DFT results

1. CuKTe (space group P6_3/mmc): PET-OMAD-S (machine-learned potential) elastic constant C44 12.71 GPa, Poisson's ratio (Hill average) 0.240, longitudinal speed of sound in a polycrystal 3.541 km/s, transverse speed of sound in a polycrystal 2.072 km/s, elastic Debye temperature 225.2 K
2. AgYSeS (space group Cm): revTPSS calculated band gap 1.89 eV
3. V2Zn5In (space group C222): GGA-PBEsol density of states within about 0.2 eV of the Fermi level 0.602 states/eV per atom, spin polarisation near the Fermi level -36.81 %, largest spin moment on one atom 1.976 μB
4. PdNiCo2Zr2 (space group C2/m): HSE06 energy of formation -0.08 eV/atom
5. PbSnSSe (space group P2/m): GAM energy of formation -0.36 eV/atom
6. Sn3Si2Ge (space group Imm2), (001) in-plane biaxial strain of -1%: HSE06 longest distance from Si to its first shell of neighbours 2.598 Å, strain normal to the (001) plane 0.828 %
7. Na2BaSrAs2 (space group P-4m2): r2SCAN+D3(BJ) (remark: without LO-TO splitting) top optical phonon 182 cm-1
8. Ta6TeS3 (space group Amm2): vdW-DF-cx (remark: doubtful: it includes the strain energy of another functional's geometry) energy of formation -0.64 eV/atom